Task: estimate the PET-OMAD-S (machine-learned potential) result for monoclinic Cu2TiS3 (C2/m).
Answer: Voigt–Reuss–Hill shear modulus 30.05 GPa, E_Hill 77.96 GPa, ν (Hill average) 0.297, polycrystalline longitudinal sound velocity 4.774 km s⁻¹, polycrystalline shear wave velocity 2.565 km s⁻¹ and Debye temperature Θ_D from the average sound velocity 335.4 K